DFT results

1. bare Mo(110) slab, Cl atom (bonded to 3 Mo of the surface; one of 3 alike) of the adsorbed product of the step TiCl2* → TiCl* + Cl* (earlier: TiCl4 dissociates at its bond to Cl, then the fragment gives Cl to the face), areal coverage of 0.89 per square nanometer: RPBE ΔSCF on r2SCAN+rVV10 geometries (remark: its lab check passed, but had no case like this; the product may have lower forms) Cl 2p3/2 XPS peak position on a Fermi-referenced binding-energy scale calibrated with one measured line 199.38 eV
2. (101) surface of α-cristobalite SiO₂ with a single-silanol density of 4.9 nm⁻², Cl atom (in Cl2H2MoO2; bonded to Mo) of the adsorbed product of the step O-MoCl3(OH)* + H2O → O-MoCl2(OH)2* + HCl (earlier: MoCl5 binds at O-H and loses Cl as HCl, then H2O replaces the grafted group's Cl with OH, releasing HCl), areal coverage of 0.61 per square nanometer: r2SCAN ΔSCF on r2SCAN+rVV10 geometries (remark: its lab check passed, but had no case like this; the product may have lower forms) Cl 2p3/2 core-level binding energy (CLBE, from the surface's pre-adsorption vacuum level, aligned to one measured peak) 205.19 eV